First-principles data

| Compound | Symmetry | Theory | Result |
|---|---|---|---|
| K2SeS5 | P1 | r²SCAN+rVV10 | valence-band hole effective mass at an angle of 17° to c 1.8 m_e; hole eff. mass (19° from bc-plane normal) 3.5 m_e; hole mass 18° off the (010) normal 16 m_e |
| Li$_4$MnSi$_2$S$_7$ | Cc | r2SCAN meta-GGA | effective mass of holes at an angle of 22° to [101] 8.7 m_e; effective mass of holes at an angle of 6° to [10$\bar{1}$] 15 m_e; m*$_h$,b 38 m_e |